When the reaction NiCp(NO)* → Ni(NO)* + (Cp)* on Ni/Si-terminated NiSi(111) precovered with 7.8 Ni per nm² (in-plane cell area 1.16 nm²) is calculated with optB88-vdW//rev-vdW-DF2 (remark: the same calculation in rev-vdW-DF2 missed its lab check on clean surfaces' barriers), the intrinsic activation energy of the surface step, from the adsorbed reactant is 0.47 eV and the apparent activation barrier, referenced to the gas-phase reactant is -2.74 eV.

We ran RPBE//rev-vdW-DF2 on the dissociation of adsorbed Mo(NH3)(CO)4 into adsorbed Mo(NH2)(CO)4 and H on Mo/N-terminated β-Mo2N(001) and found that its intrinsic activation energy of the surface step, from the adsorbed reactant is 1.12 eV.

We ran rev-vdW-DF2 on the surface reaction CH3CH2I_ads → CH2CH2I_ads + H_ads on Ru(0001) with 9.8 × 10¹⁴ cm⁻² of preadsorbed CO (in-plane cell area 1.02 nm²) (remark: this method missed its lab check on clean surfaces' barriers; only an estimate, as no saddle converged; further bonds break past the saddle) and found that its intrinsic activation energy of the surface step, from the adsorbed reactant is 1.12 eV.

We ran optB88-vdW//rev-vdW-DF2 on the reaction NiCp(NO)* → Ni(NO)* + (Cp)* on Si-terminated NiSi2(111) precovered with 15.6 Ni per nm² (in-plane cell area 1.15 nm²) (remark: the same calculation in rev-vdW-DF2 missed its lab check on clean surfaces' barriers; the surface itself rearranges) and found that its intrinsic activation energy of the surface step, from the adsorbed reactant is 0.57 eV and its apparent activation barrier, referenced to the gas-phase reactant is -1.88 eV.

When the reaction CH3OH* → CH3* + OH* on Si-terminated Mo5Si3(110) is calculated with optB88-vdW//rev-vdW-DF2 (remark: the same calculation in rev-vdW-DF2 missed its lab check; a structure isn't fully relaxed), the intrinsic activation energy of the surface step, from the adsorbed reactant is 0.87 eV and the apparent activation barrier, referenced to the gas-phase reactant is 0.20 eV.

We ran optB88-vdW//rev-vdW-DF2 on the reaction Cu(Me-amd)* → Cu* + Me-amd* on Al-terminated θ-CuAl2(001) precovered with 21.9 Cu per nm² (1.46 nm² cell, Me-amd: N,N'-dimethylacetamidinate) (remark: the same calculation in rev-vdW-DF2 missed its lab check on clean surfaces' barriers; the surface itself rearranges; the layer rearranges into a lower form than its reference; an adsorbed state may be short-lived; the layer has a lower arrangement that the search missed; the barrier may be too high, as the path starts above the reactants' lowest state; counts from the reactant's rearranged layer; the top may be too high, as its layer is in a higher form than the reactant's; the layer is metastable) and found that its intrinsic activation energy of the surface step, from the adsorbed reactant is 0.81 eV.

When the reaction TiCpCl3* → TiCl3* + (Cp)* on Si-terminated C54-TiSi2(111) precovered with 8.8 Si per nm² (in-plane cell area 1.36 nm²) is calculated with r2SCAN+rVV10//rev-vdW-DF2 (remark: the same calculation in rev-vdW-DF2 missed its lab check on clean surfaces' barriers), the intrinsic activation energy of the surface step, from the adsorbed reactant is 1.55 eV and the apparent activation barrier, referenced to the gas-phase reactant is 0.96 eV.

When Al(CH3)2ClF(ads) → Al(CH3)2Cl(ads) + F(ads) on RuAl(110) with mixed Al/Ru termination is calculated with optB88-vdW//rev-vdW-DF2 (remark: the same calculation in rev-vdW-DF2 missed its lab check; an adsorbate has partly split; only an estimate, as no saddle converged), the intrinsic activation energy of the surface step, from the adsorbed reactant is 0.63 eV.

We ran rev-vdW-DF2 on the surface reaction MoOCl3_ads → MoOCl2_ads + Cl_ads on Mo(110) with 10.7 × 10¹⁴ cm⁻² of preadsorbed NH (in-plane cell area 1.12 nm²) (remark: this method missed its lab check on clean surfaces' barriers; the layer rearranges into a higher form than its reference, and a lower one may exist; it may split as it lands) and found that its intrinsic activation energy of the surface step, from the adsorbed reactant is 0.32 eV.

We ran r2SCAN+rVV10//rev-vdW-DF2 on RhF6* → RhF5* + F* on Rh(111) precovered with 11.9 Al/nm² (in-plane cell area 1.01 nm²) (remark: the same calculation in rev-vdW-DF2 missed its lab check on clean surfaces' barriers; it may split as it lands; the search may have missed a lower arrangement of the layer; the slab's lower magnetic state isn't used; further bonds break past the saddle) and found that its intrinsic activation energy of the surface step, from the adsorbed reactant is 0.08 eV.

When Ti(N(CH3)2)2(NH3)Cl2(a) → Ti(N(CH3)2)2(NH3)Cl(a) + Cl(a) on N,Ti-terminated TiN(100) is calculated with r2SCAN+rVV10//rev-vdW-DF2 (remark: the same calculation in rev-vdW-DF2 missed its lab check), the intrinsic activation energy of the surface step, from the adsorbed reactant is 0.98 eV.

When the reaction AlH3(N(CH3)3)* → AlH3* + N(CH3)3* on Al/Rh-terminated RhAl(110) precovered with 15.8 Rh per nm² (in-plane cell area 1.01 nm²) is calculated with RPBE//rev-vdW-DF2 (remark: an adsorbed state may be short-lived; it may split as it lands; only an estimate, as no saddle converged), the intrinsic activation energy of the surface step, from the adsorbed reactant is 2.01 eV.

We ran rev-vdW-DF2 on the reaction Ni(Me-amd)2* → Ni(CH3NC(CH3)NCH2)(Me-amd)* + H* on Al/Ni-terminated NiAl(110) precovered with 5.5 C2H5 per nm² (1.64 nm² cell, Me-amd: N,N'-dimethylacetamidinate) (remark: this method missed its lab check on clean surfaces' barriers; the layer rearranges into a lower form than its reference; the barrier may be far too high, as the path may not begin at the reactant's lowest pose; counts from the reactant's rearranged layer; the top may be too high, as its layer is in a higher form than the reactant's; the search may have missed a lower arrangement of the layer; getting through the layer probably has a higher barrier) and found that its intrinsic activation energy of the surface step, from the adsorbed reactant is 1.76 eV.

When the reaction Al(CH3CH(CH2)CH3)3I* → Al(CH3CH(CH2)CH3)2I* + CH3CH(CH2)CH3* on Al-terminated D023-ZrAl3(110) is calculated with r2SCAN+rVV10//rev-vdW-DF2 (remark: the same calculation in rev-vdW-DF2 missed its lab check; an adsorbate has partly split; an earlier saddle may be higher; the saddle is mainly another motion than the bond's breaking), the intrinsic activation energy of the surface step, from the adsorbed reactant is 0.88 eV.

When N(CH3)2_ads → CH3NCH2_ads + H_ads on aluminum-terminated Ni2Al3(10-11) is calculated with optB88-vdW//rev-vdW-DF2 (remark: the same calculation in rev-vdW-DF2 missed its lab check; the barrier may be too low, as DFT didn't follow the whole path), the intrinsic activation energy of the surface step, from the adsorbed reactant is 1.03 eV.

We ran rev-vdW-DF2 on dissociation of adsorbed cyclo[CH(SiH3)CHCHCHCH] into adsorbed cyclo[CH(SiH2)CHCHCHCH] and adsorbed H on the Mo/Si-terminated tetragonal MoSi2(110) slab (remark: this method missed its lab check; an earlier saddle may be higher) and found that its intrinsic activation energy of the surface step, from the adsorbed reactant is 0.23 eV and its apparent activation barrier, referenced to the gas-phase reactant is -2.23 eV.

When CH3C(O)CHC(CH2)O* dissociation into CH2C(O)CHC(CH2)O* + H* on ScSi(010) (Sc/Si termination, c < a < b setting) is calculated with optB88-vdW//rev-vdW-DF2 (remark: the same calculation in rev-vdW-DF2 missed its lab check), the intrinsic activation energy of the surface step, from the adsorbed reactant is 0.80 eV.

We ran r2SCAN+rVV10//rev-vdW-DF2 on the reaction SiHCl3* → SiCl3* + H* on Cu(111) (remark: the same calculation in rev-vdW-DF2 missed its lab check) and found that its intrinsic activation energy of the surface step, from the adsorbed reactant is 0.17 eV and its apparent activation barrier, referenced to the gas-phase reactant is -0.33 eV.

When decomposition of adsorbed CH2CNCH to adsorbed CH2CN and adsorbed CH on Co/Si-terminated CoSi2(110) is calculated with optB88-vdW//rev-vdW-DF2 (remark: the same calculation in rev-vdW-DF2 missed its lab check), the intrinsic activation energy of the surface step, from the adsorbed reactant is 1.05 eV.

We ran RPBE//rev-vdW-DF2 on SiH3Cl(ads) → SiH2Cl(ads) + H(ads) on Mo3Si(110) (Si termination, O precoverage 17.0 nm⁻²) (in-plane cell area 1.35 nm²) (remark: the surface itself rearranges; the layer rearranges into a lower form than its reference; it may split as it lands; the layer has a lower arrangement that the search missed; counts from the reactant's rearranged layer; the top may be too high, as its layer is in a higher form than the reactant's; the search may have missed a lower arrangement of the layer; may include a further rebuilding of the surface; only an estimate, as no saddle converged; the reactant is unbound in this method, so this means little) and found that its intrinsic activation energy of the surface step, from the adsorbed reactant is 4.76 eV.

We ran r2SCAN+rVV10//rev-vdW-DF2 on the reaction Hf(NH3)F* → HfF* + NH3* on Hf/N-terminated HfN(100) (remark: the same calculation in rev-vdW-DF2 missed its lab check) and found that its intrinsic activation energy of the surface step, from the adsorbed reactant is 0.83 eV.

We ran r2SCAN+rVV10//rev-vdW-DF2 on the reaction N2O* → NO* + N* on Ir(111) precovered with 7.8 CO per nm² (1.03 nm² cell) (remark: the same calculation in rev-vdW-DF2 missed its lab check on clean surfaces' barriers; the layer rearranges into a higher form than its reference, and a lower one may exist; the barrier may be too high, as the path starts above the reactants' lowest state) and found that its intrinsic activation energy of the surface step, from the adsorbed reactant is 0.68 eV.

We ran optB88-vdW//rev-vdW-DF2 on the reaction SiH4* → SiH3* + H* on Ru/Si-terminated CsCl-type RuSi(110) precovered with 2.1 tmm per nm² (0.97 nm² cell, tmm: trimethylenemethane) (remark: the same calculation in rev-vdW-DF2 missed its lab check on clean surfaces' barriers; it may split as it lands) and found that its intrinsic activation energy of the surface step, from the adsorbed reactant is 0.28 eV.

When SiClCH3(ads) → SiCH3(ads) + Cl(ads) on Ti5Si3(0001) with mixed Si/Ti termination is calculated with RPBE//rev-vdW-DF2 (remark: the program warned about an electronic state; the barrier may be too low, as DFT didn't follow the whole path; the saddle is mainly another motion than the bond's breaking), the intrinsic activation energy of the surface step, from the adsorbed reactant is 0.08 eV.